Computed values

TASK run on Rb3K2LiSb2 in R-3m (remark: doubtful) finished: hole conductivity effective mass (directional harmonic mean) = 1.812 m0